Calculated properties

PBE+D3(BJ) predicts that a sheet of LaOBiS2 (P4/nmm) (2 layers) has an ionization potential of 5.2 eV. PBEsol predicts that the (100) surface of Si3C2Ge (Imm2) (4.8 Å film) has a work function of 5.2 eV.